Calculated properties

thermal ALD of Ni on Ni(111) from Ni(dmap)2, then N2O, doses: 10 Pa for 2 s then 100 Pa for 10 s, with 5 s purges, dmap: 1-dimethylamino-2-propoxide by a mean-field microkinetic model on rev-vdW-DF2 (worse than guessing on published processes) (remark: this model missed its lab check; may miss an oxide, with no Hubbard U; the model has no sink for the precursor's carbon, so any that stays limits growth; no growth of Ni, with solid C favoured; that may be false, as this functional puts deposition too far uphill) -> net Ni GPC at 100 °C 0.00 atoms/nm²
thermal ALD of NiSi on Ni/Si-terminated NiSi(111) from Ni(iPr-amd)2, then Si2Cl6, then H2, doses: 10 Pa for 2 s then 100 Pa for 10 s then 100 Pa for 10 s, with 5 s purges, iPr-amd: N,N'-diisopropylacetamidinate by a mean-field microkinetic model on r²SCAN+rVV10//rev-vdW-DF2 (worse than guessing on published processes) (remark: this model missed its lab check; growth from the precursor alone may be false; the precursor already loosens a ligand as it lands; the model has no sink for the precursor's carbon, so any that stays limits growth; self-limited growth, off the film's composition, with solid C favoured; not yet steady) -> net Ni GPC at 400 °C 0.39 atoms/nm²